DFT results

Q: What does HSEsol give for the (110) surface of Zr4WZn3 (P4/mmm) (11.8 Å film)?
A: The calculated band gap is 0.00 eV.

Task: estimate the r2SCAN result for rhombohedral AgIn12Bi6 (R-3).
Answer: calculated band gap 0.00 eV

Q: What does HSE06 give for monoclinic Hf2Ti2P5 (C2/m)?
A: The calculated band gap is 0.00 eV.

Q: What does HSE06 give for a rhombohedral BeCd3S2Te2(11-20) slab (R3m) (film thickness 6.3 Å)?
A: The calculated band gap is 2.48 eV.